r2SCAN+U run on huanzalaite (magnesium wolframate) finished: magnetization M = 0.00 μB/atom
r2SCAN meta-GGA run on Sc2TaN3 [C2/m] finished: magnetization M = 0.00 μB/atom
r2SCAN meta-GGA run on OsRuSi₄ [Cmce], (211) face finished: γ_surf = 2.01 J m⁻²
HSE06 with spin-orbit coupling where it matters, over all directions run on ScSbTe2I2 [C2/m], carriers: electrons finished: average electron effective mass = 0.50 m₀
r2SCAN meta-GGA run on Sn3Ta4O13 [R3m] finished: magnetization M = 0.00 μB/atom
r2SCAN+rVV10 run on PbLiAt₃ [P3m1] finished: magnetization M = 0.00 μB/atom
r2SCANh run on MgGa(CN₂)₂(OH) [Cc] (remark: without LO-TO splitting) finished: highest phonon wavenumber at q = 0 (without LO–TO splitting) = 3780 cm⁻¹
strained cells' levels (r2SCAN, without spin-orbit coupling) run on PdSeS [P212121], temperature: 900, bands: hse06, carriers: electrons, doping: 19 finished: conduction-band deformation potential = 2.5 eV
r2SCAN, with independent particles run on Cu₂SrBaAs₂ [P3̄m1] finished: k (film, λ = 365 nm) = 1.72, n_film(365 nm) = 2.50
r2SCAN meta-GGA run on Mg₂Lu₂LiAsS₄ [C2/m], (001) face finished: γ_surf = 0.67 J m⁻²
AMSET, without screening, in r2SCAN with spin-orbit coupling run on In₂KCsSb₈ [P2], temperature: 600, carriers: electrons, doping: 19 finished: AMSET-calculated electron mobility μ_e at 600 K = 17 cm²/(V s), thermoelectric power from AMSET for 10¹⁹ electrons/cm³ at 600 K = -488 μV K⁻¹
Boltzmann equation in the hybrid HSE06 run on beta-trisilicon tetranitride [P6₃/m], temperature: 300 finished: average κ_L at room temperature (HSE06, BTE) = 193.89 W m⁻¹ K⁻¹, lowest directional lattice thermal conductivity at room temperature from the Boltzmann transport equation with HSE06 = 132.34 W m⁻¹ K⁻¹, κ_L,max/κ_L,min at room temperature (HSE06, BTE) = 2.40, average phonon linewidth as a percentage of frequency at room temperature from a BTE calculation at the HSE06 level = 0.18 %, coherence (tunnelling) conductivity normalised to total κ_L at room temperature (HSE06 + BTE) = 0.09 % [measured: thermal conductivity = 29 W/(m K) (ceramic, hot-pressed sintered body)]